Task: estimate the MACE-MPA-0 (machine-learned potential) result for GaAl3N2P2 [P3m1] (+1.5% biaxial strain in the (11-20) plane, other dimensions held).
Answer: energy relative to the unstrained cell 5.201 meV/atom and mean in-plane stress, positive in tension 3.471 GPa

Task: estimate the ADP (force field) result for rhombohedral Ta-Cu compound Ta7Cu6 [R-3m, rhombohedral] (+1% isotropic strain within the (0001) plane).
Answer: energy relative to the unstrained cell 2.597 meV/atom and mean in-plane stress, positive in tension 2.659 GPa

Task: estimate the CHGNet 0.3.0 (machine-learned potential) result for alpha-Sr2VO4 [I4/mmm] (-0.75% biaxial strain in the (001) plane).
Answer: energy relative to the unstrained cell 0.712 meV/atom and mean in-plane stress, positive in tension -1.062 GPa

Q: What does SevenNet-0 (machine-learned potential) give for tetragonal SmCo2P2 (samarium cobalt phosphide) [I4/mmm, tetragonal] (+1.6% axial strain in the [001] direction)?
A: The energy relative to the unstrained cell is 0.830 meV/atom and the uniaxial stress, positive in tension is 1.062 GPa.